Calculated properties

W2GeSi3 (#11), aluminum atom occupying a germanium lattice site, 1 out of 4 by HSE06 (remark: doubtful: it includes the strain energy of another functional's geometry) -> substitutional energy -0.61 eV
Pd6CuSn2 (#136), nickel atom occupying a palladium lattice site (13-fold site), 1 out of 24 by r2SCAN -> substitutional energy 0.79 eV